In6TeO12 (space group R-3), (0001) surface by r²SCAN → surface energy per unit area 0.84 J/m^2
rhombohedral Al₅Ag₁₂Sr₂ (space group R3̄m, rhombohedral), (112̄0) face by r²SCAN → surface energy per unit area 0.94 J/m^2